We ran HSE06 ΔSCF on a Si atom (bonded to 4 O at 1.60 to 1.65 Å; 5.8 Å into the amorphous SiO2 from the interface) in a stack of nitrided SiO2 layer on (001)-oriented Si (remark: atoms' shifts narrowly missed their lab check; one small model of the interface; the frozen core made Si's shifts 12% too large in test molecules; includes this model's interface dipole) and found that its core-level Si 2p binding-energy shift (relative to the mean line inside the Si) is 4.24 eV.